Simulation summary

Within r2SCAN, MgPd4Ga2 [Cc] is found to have a ρλ product along the least favorable axis of 22.3 ×10⁻¹⁶ Ω m².
LaTiNbGe2 [I-4m2] was studied in r2SCAN, where its ρλ product along the least favorable axis equals 36.6 ×10⁻¹⁶ Ω m².
Within r2SCAN, Mg5Zn [P4/mmm] is found to have a ρλ product along the least favorable axis of 9.21 ×10⁻¹⁶ Ω m².
Within r2SCAN, Ag2Zn5 [R-3m] is found to have a ρλ product along the least favorable axis of 11.5 ×10⁻¹⁶ Ω m².
Sc4IrIn3 [P4/mmm] was studied in r2SCAN, where its ρλ product along the least favorable axis equals 33.6 ×10⁻¹⁶ Ω m².
BaMg2RuGa [P4/mmm] was studied in r2SCAN, where its ρλ product along the least favorable axis equals 27.6 ×10⁻¹⁶ Ω m².
Pd3Au3InAl2 [P-62m] was studied in r2SCAN, where its ρλ product along the least favorable axis equals 17.6 ×10⁻¹⁶ Ω m².
SrMg2In4Al [R-3m] was studied in r2SCAN, where its ρλ product along the least favorable axis equals 42.3 ×10⁻¹⁶ Ω m².
Within r2SCAN, Ba9In4H [I4/m] is found to have a ρλ product along the least favorable axis of 43.9 ×10⁻¹⁶ Ω m² and a spin polarisation of the current of -7 %.
Within r2SCAN, Li2TiTaIr2Ga2 [P-4m2] is found to have a ρλ product along the least favorable axis of 13.9 ×10⁻¹⁶ Ω m².
Within r2SCAN, Ca2Ag3Zn4Al [P-4m2] is found to have a ρλ product along the least favorable axis of 22.1 ×10⁻¹⁶ Ω m².
Within r2SCAN, La4Pd2Sn5 [C2/m] is found to have a ρλ product along the least favorable axis of 65.9 ×10⁻¹⁶ Ω m².
Mg2TaPd9 [P4/mmm] was studied in r2SCAN, where its ρλ product along the least favorable axis equals 21.2 ×10⁻¹⁶ Ω m².
Within r2SCAN, Y4GaSn [C2/c] is found to have a ρλ product along the least favorable axis of 77.4 ×10⁻¹⁶ Ω m² and a spin polarisation of the current of 11 %.
Within r2SCAN, TiTa5 [P21/m] is found to have a ρλ product along the least favorable axis of 8.21 ×10⁻¹⁶ Ω m².
Within r2SCAN, SrMgPt [P-62m] is found to have a ρλ product along the least favorable axis of 25.4 ×10⁻¹⁶ Ω m².
Zr5Zn3 [P4/mmm] was studied in r2SCAN, where its ρλ product along the least favorable axis equals 34.4 ×10⁻¹⁶ Ω m².
Within r2SCAN, Y4Ru3Ag [P4/mmm] is found to have a ρλ product along the least favorable axis of 16.9 ×10⁻¹⁶ Ω m².
Within r2SCAN, Sr2Zn3AlGe4 [P-4m2] is found to have a ρλ product along the least favorable axis of 331 ×10⁻¹⁶ Ω m².
Within r2SCAN, ZrNiAs [P-6m2] is found to have a ρλ product along the least favorable axis of 13.8 ×10⁻¹⁶ Ω m².
ScMg4Au5 [P4/mmm] was studied in r2SCAN, where its ρλ product along the least favorable axis equals 12.8 ×10⁻¹⁶ Ω m².
Cu2AuGa [P4/mmm] was studied in r2SCAN, where its ρλ product along the least favorable axis equals 8.57 ×10⁻¹⁶ Ω m².
WRuP [Pnma] was studied in r2SCAN, where its ρλ product along the least favorable axis equals 17.1 ×10⁻¹⁶ Ω m².
Pt2Zn [I4/mmm] was studied in r2SCAN, where its ρλ product along the least favorable axis equals 12.1 ×10⁻¹⁶ Ω m².
Within r2SCAN, TiPt12Zn3 [P4/mmm] is found to have a ρλ product along the least favorable axis of 16.3 ×10⁻¹⁶ Ω m².
InSn5Te6 [C2/m] was studied in r²SCAN+rVV10, where its ρλ product along the least favorable axis equals 39.5 ×10⁻¹⁶ Ω m².
Ta4SiP [P4/mcc] was studied in r2SCAN, where its ρλ product along the least favorable axis equals 15.8 ×10⁻¹⁶ Ω m².
V6Ru5Ir [P2/m] was studied in r2SCAN, where its ρλ product along the least favorable axis equals 47.7 ×10⁻¹⁶ Ω m².
MgGaSnS4 [Imma] was studied in r2SCAN, where its ρλ product along the least favorable axis equals 48.8 ×10⁻¹⁶ Ω m².
Within r2SCAN, Y4Ag2AuGa [R-3m] is found to have a ρλ product along the least favorable axis of 18.2 ×10⁻¹⁶ Ω m².
YScIn2 [P4/mmm] was studied in r2SCAN, where its ρλ product along the least favorable axis equals 20.7 ×10⁻¹⁶ Ω m².
Within r2SCAN, Ag5Ga7 [C2/m] is found to have a ρλ product along the least favorable axis of 19.0 ×10⁻¹⁶ Ω m².